First-principles data

* AgCuHgZnI₆ [C2]: r2SCAN+rVV10 K0 21 GPa
* Ti₂Ag₅B₂ [P3̄m1]: DFT-r2SCAN K0 123 GPa